First-principles data

Task: estimate the DFT (PBEsol) result for BaSrTi₂O₆ [Fm3̄m] (under uniaxial strain of -3% in the [111] direction).
Answer: hole eff. mass (directional harmonic avg.) 1.135 mₑ, strain energy 10.95 meV atom⁻¹ and uniaxial stress (+ tensile, − compressive) -9.362 GPa

Q: What does rev-vdW-DF2 give for WReS₂Se₂ [P6̄m2] (under biaxial strain of +1.5% in the (0001) plane)?
A: The density of states within about 0.2 eV of the Fermi energy is 0.482 states/eV per atom, the strain energy is 4.624 meV atom⁻¹ and the average in-plane stress (σxx + σyy)/2 (tensile > 0) is 2.448 GPa.

Task: estimate the DFT-LDA result for LuSi₂TaO₈ [I4̄] (remark: doubtful: it includes the strain energy of another functional's geometry).
Answer: formation energy from the elements -3.27 eV/atom

Task: estimate the PBE+D3(BJ) result for SrPbSbI [Pmm2] (constrained to the SrPbAsI lattice).
Answer: conduction-band effective mass 0.78 mₑ